DFT results

Sr2LiAuIn4 (space group Amm2) | r2SCAN+SOC | electronic DOS in a window of about ±0.2 eV centered on the Fermi energy: 0.390 states/eV per atom
CaBe2Ge2-type UCo₂P₂ | GGA-PBEsol | B$_0$: 215 GPa